Calculated properties

| Compound | System | Method | Remark | Ionization energy of occupied level 8, counted from the highest, degenerate levels grouped [eV] | Ionization energy of occupied level 9, counted from the highest, degenerate levels grouped [eV] | Ionization energy of occupied level 10, counted from the highest, degenerate levels grouped [eV] | Ionization energy of occupied level 11, counted from the highest, degenerate levels grouped [eV] | Ionization energy of occupied level 12, counted from the highest, degenerate levels grouped [eV] | Ionization energy of occupied level 13, counted from the highest, degenerate levels grouped [eV] |
|---|---|---|---|---|---|---|---|---|---|
| gaseous GaMe3(thf) | name: trimethyl(tetrahydrofuran)gallium | G0W0@ωB97X-D3(BJ)//ωB97X-D3(BJ) | not checked against measurements | 15.0 | 15.6 | 15.7 | 17.7 | 20.4 | 20.4 |